{"formula": "initially bare Mo(100), then modified (added N: 15.2 per nm²)", "case": "recoil ejection of MoN from the surface, kick along the outward normal to the group MoN as a whole with ligands that it shared with its neighbours, which has 8 Mo-Mo, 3 Mo-N and 2 N-Mo bonds to the surface and whose Mo lies 1.07 Å below the highest atom, 0.79 nm² cell at 0 K", "xc": "r2SCAN", "average net atomic charge (Bader) per Mo atom bonded to it before the recoil is applied [e]": 0.93, "average net atomic charge (Bader) per N atom bonded to it before the recoil is applied [e]": -1.24}